Sr2Ga2Al2TeS7 (Cm) (-1.2% uniaxial strain along [100]) was studied in r²SCAN, where its static relative permittivity equals 9.2. orthorhombic ZnGeN2 (Pna21) (-2% uniaxial strain along [100]) was studied in PBEsol, where its static relative permittivity equals 10.5. Within r²SCAN, Sc4SnO8 (C2/m, No. 12) (on the lattice of Sc4GeO8) is found to have a static relative permittivity of 12.9. Within r²SCAN, MgGaAlSeS2Te (P1, No. 1) (+1.6% biaxial strain in the (001) plane, other dimensions held) is found to have a static relative permittivity of 8.3. La4Ti3O12 (R-3, No. 148) (+2.25% biaxial strain in the (0001) plane, other dimensions held) was studied in r²SCAN, where its static relative permittivity equals 187.6. Within r²SCAN, Sc2S2Te (Immm) (+1.5% biaxial strain in the (100) plane) is found to have a static relative permittivity of 19.9. Within r²SCAN, ordered Mg0.2Cd0.8S0.4Se0.6 (R3m, No. 160) (-4.5% uniaxial strain along [0001]) is found to have a static relative permittivity of 8.9. BaScAgS2Se (Cmcm, No. 63) (at 1 GPa) was studied in PBEsol (remark: doubtful), where its static relative permittivity equals 25.1. Within r²SCAN, Ca6ZrSe8 (Fm-3m, No. 225) (at 4 GPa) is found to have a static relative permittivity of 11.4. Within r²SCAN, ordered Mg0.2Zn0.8Te (I-4, No. 82) is found to have a static relative permittivity of 9.8. Within r²SCAN, Ba2Ga4Se3STe4 (Pm) is found to have a static relative permittivity of 10.5. delafossite AgAlO2 (R-3m, No. 166) was studied in LDA, where its static relative permittivity equals 10.5. Within r²SCAN, K2H6GeO6 (R-3) (on the lattice of K2H6PbO6) is found to have a static relative permittivity of 7.5. Li2AcBSe4 (I-42m) was studied in PBEsol (remark: doubtful), where its static relative permittivity equals 11.9. When ZnSe (zincblende, F-43m) is measured, the static permittivity is 9.2. ZnSe (P6_3mc, No. 186) was studied in r²SCAN, where its static relative permittivity equals 9.4. When Y2O3 (Ia-3) is measured, the static permittivity is 15 (approximate value). A-type Y2O3 (P-3m1) was studied in PBEsol, where its static relative permittivity equals 19.5. Within PBEsol, Ag2CdSnBr6 (R3, No. 146) (on the lattice of Na2CdSnBr6) is found to have a static relative permittivity of 24.4. YBiS3 (P2_1/m, No. 11) was studied in r²SCAN (remark: doubtful), where its static relative permittivity equals 26.0. Ga2Se2Te (I4_1md, No. 109) was studied in PBEsol, where its static relative permittivity equals 10.1. BiSAt (P2_1/m, No. 11) was studied in PBEsol, where its static relative permittivity equals 25.8. Within PBEsol, ordered Mg0.8Zn0.2S0.4Te0.6 (Imm2, No. 44) is found to have a static relative permittivity of 8.5. Within r²SCAN, isokite (CaMgPO4F) is found to have a static relative permittivity of 13.3. Within PBEsol, CdB2PbO6 (R-3, No. 148) is found to have a static relative permittivity of 12.3. Within r²SCAN, NaLiTiTeO6 (R3, No. 146) is found to have a static relative permittivity of 12.2.